DFT results

| Compound | Symmetry | Case | Functional | Remark | Result |
|---|---|---|---|---|---|
| Al8P3As5 | Pm | uniaxial strain ε = -1.2% along [001] | MS2 | - | mh* (harmonic average over directions) 0.333 m0 |
| Nb2ScLaO8 | I-4 | uniaxial strain ε = +3% along [001] | GGA-PBE | doubtful | mh* (harmonic average over directions) 1.677 m0 |
| Sn2SrCaO6 | P4/mmm | - | GGA-PBEsol | doubtful | mh* (harmonic average over directions) 1.002 m0 |
| Sb3N5 | Cmcm | - | GGA-PBEsol | doubtful | mh* (harmonic average over directions) 1.108 m0 |
| SnZr3Ba4O12 | P4/mmm | biaxially strained by -2% in the (001) plane | r²SCAN | - | mh* (harmonic average over directions) 1.642 m0; elastic strain energy 13.59 meV atom⁻¹; avg. in-plane stress (+ = tension) -7.739 GPa |
| GaIn3TeSe3 | P3m1 | - | PBE+D3(BJ) | - | mh* (harmonic average over directions) 0.109 m0 |
| NaBiTi2O6 | P4mm | - | GGA-PBEsol | doubtful | mh* (harmonic average over directions) 0.525 m0 |
| ZnMgNBr | R3m | - | r2SCAN+D3(BJ) | doubtful | mh* (harmonic average over directions) 0.672 m0 |